formula, symmetry, system, functional, remark, E_surf [J/m2]
TiPd2Au4, #12, "(100) slab, film 9.0 angstroms in thickness", r2SCAN meta-GGA, -, 1.4
MgW4Ir5, #123, "(110) slab, film 3.9 angstroms in thickness", r2SCAN+D3(BJ), doubtful: it includes the strain energy of another functional's geometry, 3.6
AgCuAl, #107, "(100) slab, film 6.3 angstroms in thickness", DFT-LDA, doubtful: it includes the strain energy of another functional's geometry, 1.6
W2B, I4/mcm, "(101) surface, 9.0 Å film", r2SCAN meta-GGA, -, 3.5
Sc4C2SbTe, P-6m2, "(11-20) surface, 8.6 Å film", r2SCAN meta-GGA, -, 1.2
KAs, #19, "(001) slab, film 17.3 angstroms in thickness", WC, doubtful: it includes the strain energy of another functional's geometry, 0.2
NiF3, #148, "(11-20) slab, film 9.6 angstroms in thickness", HISS, doubtful: it includes the strain energy of another functional's geometry, 0.1
PtAg2Cu3, #160, "(11-20) slab, film 6.8 angstroms in thickness", PET-OMat-S (machine-learned potential), -, 1.3
ScPt3Al2, #194, "(10-10) slab, film 3.7 angstroms in thickness", GAM, doubtful: it includes the strain energy of another functional's geometry, 1.9
In5Se, Cm, "(010) surface, 3.8 Å film", r2SCAN meta-GGA, doubtful: it includes the strain energy of another functional's geometry, 0.4
SrIr2In2, #129, "(100) slab, film 6.7 angstroms in thickness", r2SCAN meta-GGA, -, 1.1
Hf2MoSi2, #127, "(100) slab, film 13.2 angstroms in thickness", OFR2, doubtful: it includes the strain energy of another functional's geometry, 2.7
Ti2In5, P4/mbm, "(100) surface, 14.9 Å film", PET-OMat-S (machine-learned potential), -, 1.0
In4PAs3, Pmn21, "(100) surface, 4.3 Å film", HSE06 hybrid DFT, -, 0.5
CaO2, #71, "(001) slab, film 11.4 angstroms in thickness", PET-OMat-S (machine-learned potential), -, 0.7
β-Ta2N, -, "(10-11) slab, film 6.7 angstroms in thickness", r2SCAN+SOC, doubtful: it includes the strain energy of another functional's geometry, 3.0
Fr4OCl2, #139, "(100) slab, film 14.5 angstroms in thickness", HISS, doubtful: it includes the strain energy of another functional's geometry, 0.1
CsNiBr3, #194, "(11-20) slab, film 14.8 angstroms in thickness", r2SCAN+rVV10, doubtful: it includes the strain energy of another functional's geometry, 0.2
SnSeTe, #62, "(010) slab, film 8.0 angstroms in thickness", MS-B86bl, doubtful: it includes the strain energy of another functional's geometry, 0.2
GaAl2AsSb2, I-4m2, "(100) surface, 10.6 Å film", PET-OMAD-S+D3(BJ) (machine-learned potential), -, 0.9
TaNbC2, P4/nmm, "(100) surface, 9.4 Å film", HSE06 hybrid DFT, doubtful: it includes the strain energy of another functional's geometry, 3.4
HgSn3SbP, P21/m, "(010) surface, 7.9 Å film", GGA-PBEsol, -, 0.5
CoNi2Cu, #166, "(11-20) slab, film 3.7 angstroms in thickness", GGA-PBEsol, -, 2.6
MgInBi, #216, "(110) slab, film 9.9 angstroms in thickness", r2SCAN meta-GGA, -, 0.5
Fe6Co2N, I4/mmm, "(101) surface, 16.5 Å film", GGA-PBEsol, -, 2.8
MgNi2P2, #139, "(100) slab, film 7.6 angstroms in thickness", GGA-PBEsol, -, 1.2
Ir4Cu, I4/m, "(101) surface, 12.8 Å film", r2SCAN meta-GGA, -, 3.0
Heusler MgNi2In, -, "(110) slab, film 6.5 angstroms in thickness", GGA-PBEsol, -, 1.3
Ba3MoO6, #12, "(010) slab, film 12.1 angstroms in thickness", HISS, doubtful: it includes the strain energy of another functional's geometry, 0.6
Zr6CO2, #162, "(10-10) slab, film 14.6 angstroms in thickness", DFT-LDA, doubtful: it includes the strain energy of another functional's geometry, 1.9
GaSb, I-4m2, "(100) surface, 8.2 Å film", r2SCAN meta-GGA, -, 0.4
Pd2B, #58, "(110) slab, film 10.4 angstroms in thickness", r2SCAN meta-GGA, -, 1.4